the reaction CO2* → CO* + O* on Ir(211) precovered with 5.5 O per nm² (1.09 nm² cell) was studied in RPBE//rev-vdW-DF2 (remark: not checked against measurements), where its Δ_rE for separately adsorbed species equals 0.00 eV.